At the r2SCAN+rVV10 level, Ag3F4 [R-3m] (remark: the magnetic order is undecided) shows a largest atomic moment of 0.18 μB, a magnetisation of 0.09 T, a size of the spin polarisation at Fermi level of 40 % and a lead of parallel spins over the best other order of 1 meV per magnetic atom.

At the DFT-r2SCAN level, La3Pd2 [C2/m] shows a largest atomic moment of 0.12 μB, a magnetisation of 0.04 T, a size of the spin polarisation at Fermi level of 1 % and a lead of parallel spins over the best other order of 16 meV per magnetic atom.

According to DFT-r2SCAN, MnFe6Ge6 [P6/mmm] has a largest atomic moment of 3.96 μB, a magnetisation of 1.13 T, a size of the spin polarisation at Fermi level of 13 % and a lead of parallel spins over the best other order of 7 meV per magnetic atom.

According to DFT-r2SCAN, Ni5Pd3 [R-3m] has a largest atomic moment of 0.92 μB, a magnetisation of 0.57 T, a size of the spin polarisation at Fermi level of 70 % and a lead of parallel spins over the best other order of 12 meV per magnetic atom.

At the HSEsol level, LiGdHg16Be2Se20 [P-4] shows a largest atomic moment of 7.01 μB and a magnetisation of 0.08 T.

According to r2SCAN+rVV10, SnV2I6 [P-31m] (remark: the magnetic order is undecided) has a largest atomic moment of 2.68 μB, a magnetisation of 0.22 T and a lead of parallel spins over the best other order of 0.0 meV per magnetic atom.

At the DFT-PBEsol level, 3C-BaOsO3 shows a largest atomic moment of 0.33 μB, a magnetisation of 0.14 T, a size of the spin polarisation at Fermi level of 9 % and a lead of parallel spins over the best other order of 6 meV per magnetic atom.

At the DFT-r2SCAN level, MnIrB2 [Amm2] shows a largest atomic moment of 3.06 μB, a magnetisation of 1.01 T, a size of the spin polarisation at Fermi level of 25 % and a lead of parallel spins over the best other order of 91 meV per magnetic atom.

At the r2SCAN+U level, La8Ni3CoO16 [Pmma] shows a largest atomic moment of 2.47 μB, a magnetisation of 0.00 T and a lead of parallel spins over the best other order of -111 meV per magnetic atom.

At the DFT-r2SCAN level, Cr4GaB4 [Immm] (remark: the magnetic order is undecided) shows a largest atomic moment of 0.71 μB, a magnetisation of 0.11 T, a size of the spin polarisation at Fermi level of 10 % and a lead of parallel spins over the best other order of 0.0 meV per magnetic atom.

At the BEEF-vdW level, GdScWO6 [P321] (remark: the magnetic order is undecided) shows a largest atomic moment of 6.82 μB, a magnetisation of 0.23 T and a lead of parallel spins over the best other order of 0.0 meV per magnetic atom.

According to DFT-r2SCAN, Co3NiBe2Si2 [Pn-3m] (remark: the magnetic order is undecided) has a largest atomic moment of 0.80 μB, a magnetisation of 0.20 T, a size of the spin polarisation at Fermi level of 42 % and a lead of parallel spins over the best other order of -1 meV per magnetic atom.

According to DFT-r2SCAN, Mn2Fe6GeAs7 [Pm] has a largest atomic moment of 3.31 μB, a magnetisation of 0.15 T, a size of the spin polarisation at Fermi level of 65 % and a lead of parallel spins over the best other order of -57 meV per magnetic atom.

According to r2SCAN+U, TiWO4 [P2/c] has a largest atomic moment of 0.86 μB, a magnetisation of 0.00 T and a lead of parallel spins over the best other order of -4 meV per magnetic atom.

At the DFT-r2SCAN level, Li3As4O12 [P-1] (remark: the magnetic order is undecided) shows a largest atomic moment of 0.40 μB, a magnetisation of 0.06 T and a lead of parallel spins over the best other order of 0.0 meV per magnetic atom.

According to r2SCAN+U, MgNbWO6 [P21212] (remark: the magnetic order is undecided) has a largest atomic moment of 0.38 μB, a magnetisation of 0.11 T and a lead of parallel spins over the best other order of 0.0 meV per magnetic atom.

At the r2SCAN+U level, TiV2O6 [Cm] shows a largest atomic moment of 0.78 μB, a magnetisation of 0.00 T and a lead of parallel spins over the best other order of -1 meV per magnetic atom.

At the DFT-HSE06 level, Gd2MgZrO6 [P21/c] (remark: the magnetic order is undecided) shows a largest atomic moment of 6.86 μB, a magnetisation of 0.00 T and a lead of parallel spins over the best other order of -1 meV per magnetic atom.

At the DFT-r2SCAN level, CsThCo4Ge4 [P4/mmm] shows a largest atomic moment of 1.31 μB, a magnetisation of 0.00 T, a size of the spin polarisation at Fermi level of 0.00 % and a lead of parallel spins over the best other order of -27 meV per magnetic atom.

According to r2SCAN+U, Ta2MoO6 [P2/m] has a largest atomic moment of 1.85 μB, a magnetisation of 0.00 T and a lead of parallel spins over the best other order of -11.7 meV per magnetic atom.

According to DFT-r2SCAN, CoPt3Cu [R3m] (remark: the magnetic order is undecided) has a largest atomic moment of 2.19 μB, a magnetisation of 0.46 T, a size of the spin polarisation at Fermi level of 41 % and a lead of parallel spins over the best other order of 0.0 meV per magnetic atom.

At the r2SCAN+D4 level, Lu3SeS [P4/nmm] (remark: the magnetic order is undecided) shows a largest atomic moment of 0.08 μB, a magnetisation of 0.04 T and a size of the spin polarisation at Fermi level of 16 %.

According to DFT-HSE06, MnAl2Te4 [I-42m] has a largest atomic moment of 4.51 μB, a magnetisation of 0.00 T and a lead of parallel spins over the best other order of -3 meV per magnetic atom.

At the DFT-r2SCAN level, MnFeAl4 [P4/mmm] shows a largest atomic moment of 2.89 μB, a magnetisation of 0.00 T, a size of the spin polarisation at Fermi level of 0.00 % and a lead of parallel spins over the best other order of -14 meV per magnetic atom.